DFT results

| Formula | Space group | Functional | Remark | Result |
|---|---|---|---|---|
| BaSc$_{2}$S$_{3}$ | P-3m1 | r2SCAN | - | magnitude of the Sc quadrupole coupling constant 1.37 MHz; maximum scandium nuclear quadrupole resonance (NQR) frequency 0.294 MHz |
| tin(II) orthophosphate (Sn$_{3}$(PO$_{4}$)$_{2}$) | C2/c | r2SCAN with spin–orbit coupling | - | valence-band spin-splitting energy 0.00 meV; spin-splitting coefficient α$_{VB}$ 0.00 eV Å; spin-orbit-induced spin splitting in the conduction band 0.00 meV; linear spin-splitting coefficient of the conduction band 0.00 eV Å |
| sodium triphosphate (Na$_{5}$P$_{3}$O$_{10}$) | C2/c | HSE06 | - | computed energy gap 6.58 eV |
| sarcopside-type nickel orthophosphate | - | r2SCAN+U | - | J$_{s}$ 0.17 T |
| Y$_{4}$P$_{2}$Se | R-3m | r2SCAN+rVV10 | metallic, and in good metals electrons carry most of the heat | Pugh's ratio B/G 1.73; P-wave velocity V$_{P}$ 5.22 km/s; transverse sound velocity 2.98 km/s; Debye-averaged speed of sound 3.31 km/s; Debye temperature T$_{D}$ 337 K; minimum phonon thermal conductivity 0.72 W/mK |
| Ir$_{2}$CrGa | P4/mmm | r2SCAN | - | reflectance (λ = 450 nm) 57 %; reflectance (λ = 550 nm) 52 %; reflectance (λ = 633 nm) 55 %; reflectance (λ = 650 nm) 55 % |
| FePd5Se | P4/mmm | r2SCAN | - | maximum spin moment within an atomic sphere 3.64 μB |
| ZrRuSn | P4/nmm | r2SCAN | - | interband ε$_{2}$ at 3 eV 17; interband ε$_{2}$ at 5 eV 12 |
| Ca$_{2}$IrPtAl$_{4}$ | Amm2 | r2SCAN | - | modulus of elasticity in shear 43.3 GPa; Young's modulus of elasticity 106 GPa; Poisson ratio 0.23; crystal density 5.95 g/cm^3; bulk modulus (K) 60.0 GPa; universal anisotropy factor A$_{U}$ 0.79 |
| La$_{2}$PdCu$_{5}$ | Cmcm | r2SCAN | - | ρλ figure of merit along the worst transport axis 32.8 ×10⁻¹⁶ Ω m² |
| tetragonal copper manganese arsenide | - | r2SCAN | - | interband ε$_{2}$ at 3 eV 16; interband ε$_{2}$ at 5 eV 8.3 |
| Zr$_{4}$Os$_{2}$C | Fd-3m | r2SCAN | - | mean Bader atomic volume of zirconium 13.7 Å^3; mean Bader atomic volume of osmium 25.7 Å^3; mean Bader atomic volume of carbon 14.6 Å^3 |